Calculated properties

## H atom transfer from adsorbed AlHBr to the Al-terminated Al3Ta(110) surface, leaving AlBr*
rev-vdW-DF2 results
transition-state Al–H bond length for the bond being broken: 2.34 Å
magnitude of the TS imaginary frequency with the slab atoms held fixed: 43 cm-1
total net Bader charge of the adsorbed species in the TS geometry: -0.72 e
zero-point energy contribution to the forward activation barrier: -0.06 eV

## AlH(CH3)F(ads) → Al(CH3)F(ads) + H(ads) on Al-terminated γ-TiAl(110)
rev-vdW-DF2 results
transition-state Al–H bond length for the bond being broken: 1.95 Å
magnitude of the TS imaginary frequency with the slab atoms held fixed: 32 cm-1
total net Bader charge of the adsorbed species in the TS geometry: -1.10 e
zero-point energy contribution to the forward activation barrier: -0.03 eV

## reaction AlH2(acac)* → AlH(acac)* + H* on Ni(111), acac: acetylacetonate
rev-vdW-DF2 results
transition-state Al–H bond length for the bond being broken: 2.17 Å
magnitude of the TS imaginary frequency with the slab atoms held fixed: 161 cm-1
total net Bader charge of the adsorbed species in the TS geometry: 0.21 e
zero-point energy contribution to the forward activation barrier: -0.02 eV

## loss of one H atom from adsorbed AlHCl2 to the Ir(111) surface, leaving AlCl2* and H*
rev-vdW-DF2 results
transition-state Al–H bond length for the bond being broken: 2.95 Å
magnitude of the TS imaginary frequency with the slab atoms held fixed: 208 cm-1
total net Bader charge of the adsorbed species in the TS geometry: 0.68 e
zero-point energy contribution to the forward activation barrier: -0.08 eV

## the reaction AlH(Cp)* → Al(Cp)* + H* on Al-terminated Al3Ti(110)
rev-vdW-DF2 results
transition-state Al–H bond length for the bond being broken: 3.20 Å
magnitude of the TS imaginary frequency with the slab atoms held fixed: 364 cm-1
total net Bader charge of the adsorbed species in the TS geometry: -0.69 e
zero-point energy contribution to the forward activation barrier: -0.03 eV

## reaction AlH2(dmap)* → AlH(dmap)* + H* on Cu(111), dmap: 1-dimethylamino-2-propoxide
rev-vdW-DF2 results
transition-state Al–H bond length for the bond being broken: 2.07 Å
magnitude of the TS imaginary frequency with the slab atoms held fixed: 394 cm-1
total net Bader charge of the adsorbed species in the TS geometry: 0.44 e

## reaction AlH2(Me-amd)* → AlH(Me-amd)* + H* on Al-terminated RuAl(100), Me-amd: N,N'-dimethylacetamidinate
rev-vdW-DF2 results
transition-state Al–H bond length for the bond being broken: 3.19 Å
magnitude of the TS imaginary frequency with the slab atoms held fixed: 433 cm-1
total net Bader charge of the adsorbed species in the TS geometry: -1.11 e
zero-point energy contribution to the forward activation barrier: -0.09 eV

## reaction AlH3(N(CH3)3)* → AlH2(N(CH3)3)* + H* on Al-terminated θ-CuAl2(001) precovered with 21.9 Cu per nm², surface cell area 1.46 nm²
rev-vdW-DF2 results
remark: the layer has a lower arrangement that the search missed; the barrier may be far too high, as the path may not begin at the reactant's lowest pose; the surface itself rearranges; counts from the reactant's rearranged layer; the top may be too high, as its layer is in a higher form than the reactant's; the layer is metastable
transition-state Al–H bond length for the bond being broken: 2.00 Å
magnitude of the TS imaginary frequency with the slab atoms held fixed: 160 cm-1
total net Bader charge of the adsorbed species in the TS geometry: 0.51 e
zero-point energy contribution to the forward activation barrier: -0.07 eV

## reaction AlH(acac)* → Al(acac)* + H* on Ru(0001), acac: acetylacetonate
rev-vdW-DF2 results
transition-state Al–H bond length for the bond being broken: 2.47 Å
magnitude of the TS imaginary frequency with the slab atoms held fixed: 366 cm-1
total net Bader charge of the adsorbed species in the TS geometry: 0.83 e
zero-point energy contribution to the forward activation barrier: -0.07 eV

## elementary step AlH2(CH2CHCH2)* → AlH(CH2CHCH2)* + H* at the Al/Ni-terminated (110) surface of NiAl
rev-vdW-DF2 results
transition-state Al–H bond length for the bond being broken: 2.41 Å
magnitude of the TS imaginary frequency with the slab atoms held fixed: 260 cm-1
total net Bader charge of the adsorbed species in the TS geometry: 0.17 e
zero-point energy contribution to the forward activation barrier: -0.07 eV